Fe1 Mn1 Ti1 V1 [No. 99] by SevenNet-l3i5 (machine-learned potential) => enthalpy of formation -0.36 eV atom⁻¹
Ga2Al3Sb5 [Imm2], (100) surface, 4.4 Å film by GGA-PBEsol => E_surf 0.52 J m-2